Calculated properties

| Formula | Case | Method | Remark | Energy released per atom when isolated adatoms aggregate into the cluster (positive if exothermic) [eV] | Detachment energy of one atom to an isolated adatom [eV] | Energy per metal atom referenced to the bulk phase of the metal [eV] | Average binding energy per atom of the supported cluster, free-atom reference (positive = bound) [eV] | Energy to split into supported clusters of 3 and 2 atoms [eV] |
|---|---|---|---|---|---|---|---|---|
| Fe_5 cluster on the clean Ti-terminated TiN(111) surface | lowest-energy geometry found, no chemical reaction with the support | RPBE | the same calculation in r2SCAN+rVV10 missed its lab check; the slab's magnetism may be an artefact; its magnetic state differs between methods | 0.31 | 0.45 | 0.34 | 3.93 | 0.55 |